surface obtained by adding 13.5 F atoms per nm² to pristine Si(100) with tilted dimers in p(2×2) order, one impact of a neutral 25 eV Cl atom, perpendicular incidence, aimed 0.1 Å off the highest Si atom, path 1.30 Å from F (0.8 Å above the top) and 1.50 Å from F (0.6 Å above the top), substrate at 0 K, at maximum force on the projectile by r2SCAN (remark: not checked against measurements; one trajectory, not a mean) -> potential energy relative to the slab at rest and the projectile at infinity 13.07 eV
H-elimination step cyclo[C(CHC)CH(O)CHCHCH]* → cyclo[C(CHC)CH(O)CHCCH]* + H* on an Rh(100) slab by r2SCAN+rVV10//rev-vdW-DF2 (remark: not checked against measurements) -> reaction energy relative to isolated adsorbed species, without coadsorbate interactions 0.48 eV
first transition state in the aqueous cleavage of the Sn-O bond of Sn(OH)3-OSn(OH)3 (a cluster model of SnO2) by NH2OH (by its O), 3 further explicit waters, etchant at 1 mol/L, a path on which the metal first binds the new group; at this point: Sn-O forms and H transfer by B3LYP-D4/C-PCM -> Sn–O distance to the leaving group 2.099 Å, magnitude of the imaginary vibrational frequency 79 1/cm, length of the partially formed Sn-O bond 3.058 Å, angle θ between the incipient bond and the bond to the leaving group (LG) 74 degrees
interstitial C near the a-Al2O3/a-InGaZn4O7 interface, in a-Al2O3, 2.0 Å from interface 2, bonded to 1 Al + 2 O for q = +2 and 2 Al + 1 O for q = 0 by HSE06 (remark: one site in one model; one charge is only metastable; includes a wider rearrangement of the stack; not converged with the cell's size; this method missed its lab check; includes rebonding) -> mass-weighted displacement ΔQ between charge states +2 and +1 17.9 amu^½ Å
a-InGaZnO4, O atom (bonded to 2 Ga and 1 Zn; 3.03 Å from the defect) at an O vacancy with one H 2.2 Å away (charge -1; as H on metal; the missing O was bonded to 1 In, 1 Ga and 1 Zn; the metals nearest to the vacant site are In at 1.6 Å, Ga at 1.7 Å, Zn at 2.5 Å, Zn at 2.7 Å and Ga at 3.7 Å) by HSE06 on r2SCAN geometries (remark: such values missed their lab check; a learned potential made the glass; metals trap two of the electrons, and in HSE06 such forms are almost never as stable as charge +1) -> ¹⁷O quadrupole coupling constant (C_Q) 4.91 MHz
amorphous Ta2O5 with 4.7 OH per nm², Si atom (in ClH2Si; bonded to 2 H and Cl, and to O of the surface) of reacted SiH2Cl2 (split into ClH2Si (on O) and Cl (on Ta)), coverage 0.79 per nm² by r2SCAN ΔSCF on r2SCAN+rVV10 geometries (remark: its lab check passed, but had no case like this; one small patch, and a learned potential made the glass; the surface is metastable, as it has a lower form; other products may be lower) -> BE(Si 2p3/2) relative to E_vac of the surface prior to adsorption (single-line experimental calibration) 106.71 eV
β-gallium oxide, Ga-site Fe next to Ga-site Hf (FeGa–HfGa), charge +1, spin 5/2, on the Ga site with 6 O at a mean 2.00 Å and the Ga site with 6 O at a mean 2.00 Å, about C1 symmetry, nucleus: O with 3 Ga at 1.87 to 2.10 Å and 1 Fe at 2.05 Å, 2.05 Å from the atom with the most spin by r2SCAN on HSE06 geometries -> e²qQ/h for ¹⁷O -2.49 MHz, N↑ − N↓ in the atom's Voronoi cell 0.099 electrons
Ge(100)-(2×1), with one SH and one H on each dimer, and every SH on the same side of the row, Cl atom (in Cl3Hf; bonded to Hf; Cl-Hf 2.38 Å; one of 2 alike) of the adsorbed product of the step S-H* + HfCl4 → S-HfCl3* + HCl, coverage 0.78 per nm² by HSE06 ΔSCF on r2SCAN+rVV10 geometries (remark: its lab check passed, but had no case like this; the product may have lower forms) -> BE(Cl 2p3/2) relative to E_vac of the surface prior to adsorption (single-line experimental calibration) 203.59 eV
surface-hydroxylated α-Al2O3(1-102) with both non-bridging (4.1 nm⁻²) and bridging (4.1 nm⁻²) OH, gain peak (mostly the O-H stretch of weakly hydrogen-bonded OH bonded to Al) in the infrared difference spectrum (after less before, reacting groups only, field normal to the surface, 20 cm-1 line width) of the step O-H* + HfCl4 → O-HfCl3* + HCl, in-plane cell area of 1.2 nm² by r2SCAN+rVV10 (remark: not checked against measurements; the product may have lower forms) -> IR intensity gain per cell, expressed as a single line of equal peak height 8.4 km/mol
single W adatom on Cu(100) with Zn in a quarter of its top layer by transition-state theory on r2SCAN+rVV10 (remark: not checked against measurements; the adatom is metastable, as it's lower once it enters or rearranges the surface; functionals disagree on its spin; the added element's arrangement is assumed; the prefactor is assumed, and may be tenfold off) -> exchange rate per path with a surface atom at 25 °C 1500 s⁻¹, exchange rate per path with a surface atom at 100 °C 110000 s⁻¹, exchange rate per path with a surface atom at 250 °C 1.4e+07 s⁻¹, exchange rate per path with a surface atom at 400 °C 2.1e+08 s⁻¹
amorphous gallium-zinc oxide (5:1 Ga:Zn), O atom (bonded to 3 Ga; 3.90 Å from the defect) at an O vacancy (charge 0; the missing O was bonded to 3 Ga; nearest metals Ga at 1.6 Å, Ga at 1.7 Å, Ga at 2.3 Å, Ga at 3.2 Å and Ga at 3.3 Å) by LAK on r2SCAN geometries (remark: such values missed their lab check; a learned potential made the glass; includes a lasting rearrangement of the glass) -> ¹⁷O quadrupole coupling constant (C_Q) 5.51 MHz
tetragonal Ta4N5 (#87), K diffusing interstitially by r2SCAN (remark: not checked against measurements) -> activation energy for migration in three dimensions 5.33 eV, formation energy of the highest transition state for K migration, referenced to bulk K 9.52 eV
α-antimony telluride, Sb-site Ni (NiSb), under the most favourable growth conditions for the dopant, Δμ_Ni = -0.52 eV and Δμ_Sb = -0.17 eV relative to the elemental phases by r2SCAN+rVV10 with HSE06 band edges (remark: an unsure finite-size correction; not checked against measurements) -> ΔEf(q = -1) with the Fermi energy at the VBM 0.88 eV, ΔEf(q = -2) with the Fermi energy at the VBM 1.37 eV, ΔEf(q = -3) with the Fermi energy at the VBM 1.72 eV, formation energy (EF = Eg/2) 0.66 eV
(-111) surface of monoclinic HfO2, hydroxylated with 2.3 terminal and 2.3 bridging OH per nm², reaction O-H* + BCl3 → O-BCl2* + HCl (first ligand exchange), in-plane supercell area of 1.31 nm² by r2SCAN+rVV10 (remark: other bonds change too; the saddle may be that of another motion) -> ΔE_ZPE for the forward barrier from the adsorbed state -0.13 eV
MoP (P-6m2), free-standing 0.65 nm thick (11-20) film, 4 atomic layers, with 5.6 F atoms/nm² adsorbed in an ordered layer on the top face by PBEsol on rescaled r2SCAN geometries (remark: not checked against measurements) -> fluorine adsorption energy ΔE_ads per adatom (referenced to ½ F2, negative if favorable, without zero-point correction) -4.01 eV
In-Ga-Zn oxide (amorphous, 3:1:1 metal atomic ratio), In atom (bonded to 6 O; 3.53 Å from the defect) at an O vacancy holding two H (charge 0; as two H on metals; the missing O was bonded to 4 In; nearest metals In at 2.1 Å, In at 2.2 Å, In at 2.4 Å, In at 2.6 Å and In at 3.8 Å) by LAK on r2SCAN geometries (remark: such values missed their lab check, which had only other elements; a learned potential made the glass; the structure isn't a minimum in HSE06) -> ¹¹⁵In quadrupolar coupling constant C_Q 252 MHz